Computed values

LAK on r2SCAN geometries run on amorphous InGaZnO4 (cooled at 270 K/ps), O atom (bonded to 2 In, 1 Ga and 1 Zn; 3.55 Å from the defect) at interstitial H (charge +1; as a hydroxyl; nearest metals Zn at 2.5 Å, In at 2.8 Å, In at 2.8 Å, Ga at 3.0 Å and In at 3.1 Å) (remark: such values missed their lab check; a learned potential made the glass) finished: ¹⁷O QCC (C_Q) = 3.22 MHz